1. AlCl3F on Al-terminated γ-TiAl(110): rev-vdW-DF2 nearest-neighbour Al_ads–Ti_surf distance 2.81 Å, shortest adsorbate-surface Al-Al bond length 2.84 Å, nearest-neighbour Cl_ads–Al_surf distance 2.30 Å, nearest-neighbour F_ads–Al_surf distance 1.85 Å, longest Al-Cl bond length in the adsorbate 2.52 Å, d(Al–F) in the adsorbate 1.90 Å